DFT results

* Ge at the Σ19 (116)[1-10] symmetric tilt grain boundary in bcc Mo, one solute atom per 0.61 nm²: DFT (PBEsol) (remark: only its sign in r2SCAN was checked against measurements) solute-induced change in the work of separation per solute atom in the Rice-Wang model, lowest-energy site on either fracture surface (negative = embrittling) -0.83 eV
* Fe segregated at the Σ3 (111)[1-10] symmetric tilt grain boundary in fcc Cu, one segregated atom for every 0.66 nm² of boundary: DFT (PBEsol) (remark: only its sign in r2SCAN was checked against measurements) solute-induced change in the work of separation per solute atom in the Rice-Wang model, lowest-energy site on either fracture surface (negative = embrittling) 0.02 eV